First-principles data

According to r²SCAN+rVV10 shifted to the HSE06 gap, Li₃YBr₆ in C2/c has a refractive index at long wavelengths of 1.85, an electronic permittivity of 3.41, a refractive index at 589 nm of 1.88, a birefringence at long wavelengths of 0.016, a birefringence at 589 nm of 0.017 and a Abbe number of 33. At the DFT (r2SCAN) level, Ag2PtCl2F4 in C2/m shows an energy above hull of 22 meV/atom, a cohesive energy of 3.12 eV/atom, a density of 6.45 g/cm³ and a formation energy with spin-orbit coupling of -1.182 eV/atom. At the DFT (r2SCAN) level, SrMg2Ga4 in Immm shows a states at the Fermi level per eV per atom of its element (Sr 4d) of 0.34, a states at the Fermi level per eV per atom of its element (Ga 4s) of 0.029 and a states at the Fermi level per eV per atom of its element (Ga 4p) of 0.49. At the DFT (r2SCAN) level, Y₂ZrO₅ in Pnma shows an electron effective mass of 0.79 electron masses.